crystal & case & theory & remark & result \\
\hline
In-Zn-O in the amorphous phase (In:Zn at. ratio 1:5) & O atom (bonded to 2 In and 2 Zn; 3.08 Å from the defect) at an O vacancy (charge 0; the missing O was bonded to 4 Zn; nearest metals Zn at 1.5 Å, Zn at 1.8 Å, Zn at 2.0 Å, Zn at 2.4 Å and Zn at 3.2 Å) & r2SCAN meta-GGA & such values missed their lab check; a learned potential made the glass; the sign means little, as η is near 1 & C_Q (e²qQ/h) of ¹⁷O -2.75 MHz; EFG tensor asymmetry 0.91 \\
amorphous In-Ga-Zn-O (In:Ga:Zn = 4:2:3) & O atom (bonded to 2 In and 1 Ga; 2.90 Å from the defect) at an O vacancy holding two H (charge 0; as two H on metals; the missing O was bonded to 3 In; nearest metals In at 1.9 Å, In at 2.2 Å, In at 2.3 Å, Zn at 2.9 Å and Zn at 3.2 Å) & LAK on r²SCAN geometries & such values missed their lab check; a learned potential made the glass & C_Q (e²qQ/h) of ¹⁷O 3.28 MHz \\
amorphous In-Ga-Zn-O (In:Ga:Zn = 2:1:1) & O atom (bonded to 2 In, 1 Ga and 1 Zn; 3.00 Å from the defect) at interstitial H (charge -1; as a hydroxyl; nearest metals Zn at 2.5 Å, Zn at 2.6 Å, Ga at 2.7 Å, In at 2.8 Å and Ga at 3.0 Å) & r2SCAN meta-GGA & such values missed their lab check; a learned potential made the glass; the structure isn't a minimum in HSE06; metals trap two of the electrons, and in HSE06 such forms are almost never as stable as charge +1; includes a lasting rearrangement of the glass & C_Q (e²qQ/h) of ¹⁷O 1.57 MHz; EFG tensor asymmetry 0.83 \\
In-Ga-O in the amorphous phase (In:Ga at. ratio 1:1) & O atom (bonded to 1 In and 2 Ga; 1.70 Å from the defect) at interstitial H (charge -1; as a hydroxyl; nearest metals Ga at 2.5 Å, Ga at 2.5 Å, Ga at 2.5 Å, In at 2.5 Å and Ga at 3.1 Å) & r2SCAN meta-GGA & such values missed their lab check; a learned potential made the glass; metals trap two of the electrons, and in HSE06 such forms are almost never as stable as charge +1; includes a lasting rearrangement of the glass; the sign means little, as η is near 1 & C_Q (e²qQ/h) of ¹⁷O 3.70 MHz; EFG tensor asymmetry 1 \\
amorphous In-Ga-Zn-O (In:Ga:Zn = 10:1:1) & O atom (bonded to 3 In; 3.30 Å from the defect) at an O vacancy holding two H (charge 0; as two H on metals; the missing O was bonded to 3 In and 1 Zn; nearest metals In at 2.1 Å, In at 2.2 Å, Zn at 2.3 Å, In at 3.1 Å and In at 3.2 Å) & r2SCAN meta-GGA & such values missed their lab check; a learned potential made the glass & C_Q (e²qQ/h) of ¹⁷O -2.89 MHz; EFG tensor asymmetry 0.32 \\
amorphous In-Ga-Zn-O (In:Ga:Zn = 1:3:2) & O atom (bonded to 1 In, 1 Ga and 1 Zn; 2.92 Å from the defect) at an O vacancy holding two H (charge +2; as one H on metal and a hydroxyl; the missing O was bonded to 2 In, 1 Ga and 1 Zn; nearest metals Ga at 1.7 Å, In at 2.2 Å, Zn at 2.6 Å, In at 2.7 Å and Ga at 3.7 Å) & r2SCAN meta-GGA & such values missed their lab check; a learned potential made the glass & C_Q (e²qQ/h) of ¹⁷O 4.85 MHz; EFG tensor asymmetry 0.66 \\
amorphous-phase InGaZnO$_4$ & O atom (bonded to 2 In and 2 Zn; 3.02 Å from the defect) at an O vacancy holding two H (charge +2; as one H on metal and a hydroxyl; the missing O was bonded to 1 In, 1 Ga and 1 Zn; nearest metals Zn at 1.9 Å, Ga at 2.0 Å, In at 2.5 Å, Ga at 2.7 Å and Ga at 3.1 Å) & HSE06 on r²SCAN geometries & such values missed their lab check; a learned potential made the glass; the sign means little, as η is near 1 & C_Q (e²qQ/h) of ¹⁷O -2.26 MHz \\
amorphous In-Ga-Zn-O (In:Ga:Zn = 4:1:1) & O atom (bonded to 2 In and 2 Ga at 1.90 to 2.27 Å), pristine structure from quench run 4 & HSE06 on r²SCAN geometries & such values missed their lab check; a learned potential made the glass & C_Q (e²qQ/h) of ¹⁷O 4.12 MHz \\
In-Zn-O in the amorphous phase (In:Zn at. ratio 1:3) & O atom (bonded to 1 In and 3 Zn; 3.19 Å from the defect) at an O vacancy holding two H (charge +2; as one H on metal and a hydroxyl; the missing O was bonded to 1 In and 3 Zn; nearest metals Zn at 1.9 Å, Zn at 1.9 Å, In at 2.4 Å, Zn at 2.5 Å and Zn at 3.0 Å) & HSE06 on r²SCAN geometries & such values missed their lab check; a learned potential made the glass & C_Q (e²qQ/h) of ¹⁷O 1.62 MHz \\
amorphous In-Ga-Zn-O (In:Ga:Zn = 1:3:6) & O atom (bonded to 1 In, 1 Ga and 2 Zn at 1.91 to 2.20 Å), pristine structure from quench run 1 & HSE06 on r²SCAN geometries & such values missed their lab check; a learned potential made the glass & C_Q (e²qQ/h) of ¹⁷O 1.96 MHz \\
amorphous-phase In$_2$O$_3$ & O atom (bonded to 4 In; 3.20 Å from the defect) at an O vacancy (charge +2; the missing O was bonded to 4 In; nearest metals In at 2.2 Å, In at 2.5 Å, In at 2.9 Å, In at 3.0 Å and In at 3.6 Å) & HSE06 on r²SCAN geometries & such values missed their lab check; a learned potential made the glass & C_Q (e²qQ/h) of ¹⁷O 2.99 MHz \\
amorphous In-Ga-Zn-O (In:Ga:Zn = 5:1:3) & O atom (bonded to 2 In and 1 Zn; 1.71 Å from the defect) at interstitial H (charge +1; as a hydroxyl; nearest metals Zn at 2.4 Å, In at 2.6 Å, Ga at 2.6 Å, In at 2.8 Å and In at 3.1 Å) & r2SCAN meta-GGA & such values missed their lab check; a learned potential made the glass; the sign means little, as η is near 1 & C_Q (e²qQ/h) of ¹⁷O 4.46 MHz; EFG tensor asymmetry 0.94 \\
Ga-Zn-O in the amorphous phase (Ga:Zn at. ratio 5:1) & O atom (bonded to 2 Ga and 1 Zn at 1.88 to 1.92 Å), pristine structure from quench run 2 & HSE06 on r²SCAN geometries & such values missed their lab check; a learned potential made the glass & C_Q (e²qQ/h) of ¹⁷O 4.11 MHz \\
amorphous In-Ga-Zn-O (In:Ga:Zn = 1:1:2) & O atom (of a hydroxyl; neighbours Zn at 2.05 Å (which has 5 O), Zn at 2.06 Å (4 O), In at 2.37 Å (5 O); H at 0.966 Å; 0.97 Å from the defect) at interstitial H (charge +1; as a hydroxyl; nearest metals Zn at 2.5 Å, Zn at 2.6 Å, In at 2.8 Å, Zn at 2.8 Å and Zn at 2.9 Å) & HSE06 on r²SCAN geometries & such values missed their lab check; a learned potential made the glass & C_Q (e²qQ/h) of ¹⁷O -6.81 MHz; EFG tensor asymmetry 0.25 \\
amorphous In-Ga-Zn oxide (In:Ga:Zn = 2:1:2) & O atom (bonded to 3 In and 1 Zn; 3.94 Å from the defect) at an O vacancy (charge 0; the missing O was bonded to 3 In; nearest metals In at 1.8 Å, In at 1.9 Å, In at 2.5 Å, In at 3.2 Å and Zn at 3.5 Å) & HSE06 on r²SCAN geometries & such values missed their lab check; a learned potential made the glass & C_Q (e²qQ/h) of ¹⁷O -2.67 MHz \\
amorphous Ga-Zn oxide (Ga:Zn = 1:5) & O atom (bonded to 1 Ga and 3 Zn at 1.88 to 2.02 Å), defect-free, quenched sample 1 & r²SCAN with semicore states & such values missed their lab check; a learned potential made the glass & C_Q (e²qQ/h) of ¹⁷O 2.96 MHz \\
amorphous In-Ga-Zn-O (In:Ga:Zn = 2:2:1) & O atom (bonded to 1 In, 1 Ga and 1 Zn; 3.11 Å from the defect) at interstitial H (charge -1; as H on metal; nearest metals In at 1.7 Å, Ga at 2.5 Å, Ga at 2.6 Å, Zn at 3.2 Å and Ga at 3.3 Å) & LAK on r²SCAN geometries & such values missed their lab check; a learned potential made the glass; usually not the lowest form at this charge; includes a lasting rearrangement of the glass & C_Q (e²qQ/h) of ¹⁷O 4.07 MHz \\
amorphous In-Zn oxide (In:Zn = 1:1) & O atom (bonded to 1 In and 3 Zn; 3.06 Å from the defect) at interstitial H (charge +1; as a hydroxyl; nearest metals Zn at 2.5 Å, Zn at 2.6 Å, Zn at 2.6 Å, Zn at 2.7 Å and Zn at 2.7 Å) & r2SCAN meta-GGA & such values missed their lab check; a learned potential made the glass; the structure isn't a minimum in HSE06; includes a lasting rearrangement of the glass & C_Q (e²qQ/h) of ¹⁷O 1.83 MHz; EFG tensor asymmetry 0.48 \\
amorphous-phase Ga$_2$O$_3$ & O atom (bonded to 3 Ga; 3.67 Å from the defect) at an O vacancy (charge +2; the missing O was bonded to 3 Ga; nearest metals Ga at 2.0 Å, Ga at 2.1 Å, Ga at 2.7 Å, Ga at 3.0 Å and Ga at 3.0 Å) & HSE06 on r²SCAN geometries & such values missed their lab check; a learned potential made the glass & C_Q (e²qQ/h) of ¹⁷O 3.02 MHz \\
amorphous In-Ga-Zn-O (In:Ga:Zn = 2:1:3) & O atom (bonded to 2 In and 2 Zn; 2.95 Å from the defect) at an O vacancy holding one H (charge -1; as H on metal; the missing O was bonded to 2 In and 1 Zn; nearest metals Zn at 1.8 Å, In at 2.1 Å, In at 2.3 Å, In at 3.3 Å and In at 3.4 Å) & HSE06 on r²SCAN geometries & such values missed their lab check; a learned potential made the glass; metals trap two of the electrons, and in HSE06 such forms are almost never as stable as charge +1; includes a lasting rearrangement of the glass & C_Q (e²qQ/h) of ¹⁷O -2.03 MHz \\
Ga-Zn-O in the amorphous phase (Ga:Zn at. ratio 2:1) & O atom (bonded to 2 Ga and 1 Zn; 2.78 Å from the defect) at interstitial H (charge +1; as a hydroxyl; nearest metals Zn at 2.3 Å, Ga at 2.4 Å, Zn at 2.6 Å, Zn at 2.8 Å and Ga at 3.1 Å) & r2SCAN meta-GGA & such values missed their lab check; a learned potential made the glass & C_Q (e²qQ/h) of ¹⁷O 5.16 MHz; EFG tensor asymmetry 0.80 \\
amorphous In-Ga-Zn-O (In:Ga:Zn = 3:1:2) & O atom (bonded to 3 In and 1 Zn at 2.07 to 2.36 Å), pristine structure from quench run 5 & LAK on r²SCAN geometries & such values missed their lab check; a learned potential made the glass & C_Q (e²qQ/h) of ¹⁷O -2.94 MHz \\
In-Ga-O in the amorphous phase (In:Ga at. ratio 1:5) & O atom (bonded to 3 Ga; 3.79 Å from the defect) at an O vacancy (charge 0; the missing O was bonded to 3 Ga; nearest metals Ga at 1.5 Å, Ga at 1.8 Å, Ga at 2.1 Å, Ga at 3.2 Å and Ga at 3.5 Å) & HSE06 on r²SCAN geometries & such values missed their lab check; a learned potential made the glass & C_Q (e²qQ/h) of ¹⁷O 5.07 MHz \\
amorphous In-Ga oxide (In:Ga = 2:1) & O atom (bonded to 3 In and 1 Ga; 3.94 Å from the defect) at an O vacancy holding one H (charge -1; as H on metal; the missing O was bonded to 2 In and 1 Ga; nearest metals In at 1.4 Å, In at 1.9 Å, Ga at 2.2 Å, In at 3.4 Å and In at 3.4 Å) & LAK on r²SCAN geometries & such values missed their lab check; a learned potential made the glass; metals trap two of the electrons, and in HSE06 such forms are almost never as stable as charge +1 & C_Q (e²qQ/h) of ¹⁷O -1.77 MHz \\